r2SCAN+rVV10 run on Si₂₇C₁₈O₄₅H₅₄ model of porous organosilicate glass (SiCOH) with two methyls for every three silicon atoms, one HF molecule, static structure, most stable location in one simulation box, center-to-nearest-atom distance in undisturbed glass: 2.24 Å, shortest contact: H···O 1.64 Å (remark: the glass is a bond-switching model) finished: Bader charge q_mol of the molecule = -0.05 e, molecular bond length = 0.958 Å, largest shift in position of a host atom = 0.18 Å, glass strain energy = 0.05 eV
r2SCAN+rVV10 run on C₉₆H₅₄ model of a-C:H at 36 at% H, one H2O molecule, static, min.-energy site, 1 cell, d(center–nearest atom) = 2.35 Å in pristine glass, min. contact d(H···H) = 1.95 Å (remark: the glass is a bond-switching model; for the intact gas, which may also react with the glass) finished: Bader charge q_mol of the molecule = -0.02 e, r_max (longest bond in the molecule) = 0.971 Å, largest shift in position of a host atom = 0.05 Å, glass strain energy = 0.01 eV
r2SCAN+rVV10 run on low-density SiO₂ glass, one HCl molecule, static structure, most stable location in one simulation box, center-to-nearest-atom distance in undisturbed glass: 3.27 Å, shortest contact: H···O 2.00 Å (remark: the glass is a bond-switching model) finished: Bader charge q_mol of the molecule = -0.01 e, molecular bond length = 1.291 Å, largest shift in position of a host atom = 0.04 Å, glass strain energy = 0.02 eV
r2SCAN+rVV10 run on amorphous SiO₂ with one OH group per six Si atoms (Si₃₆O₇₅H₆ model), one H2 molecule, saddle point at a single cell's diffusion bottleneck, in an Si11O11 ring, centered 2.32 Å from the closest atom of the guest-free glass, closest contact d(H–O) = 2.25 Å (remark: the glass is a bond-switching model) finished: Bader charge q_mol of the molecule = 0.00 e, molecular bond length = 0.740 Å, largest shift in position of a host atom = 0.23 Å, glass strain energy = 0.08 eV
r2SCAN+rVV10 run on BPSG oxide with atomic ratios B/Si = 3/14 and P/Si = 2/14 (simulation cell Si₂₈B₆P₄O₇₅), one HF molecule, transition state with closest guest–host pair H···O at 2.35 Å, in one cell's bottleneck centred 2.22 Å from the nearest atom of the glass without the guest (remark: the glass is a bond-switching model; for the intact gas, which may also react with the glass) finished: Bader charge q_mol of the molecule = -0.02 e, molecular bond length = 0.935 Å, largest shift in position of a host atom = 0.65 Å, glass strain energy = 0.13 eV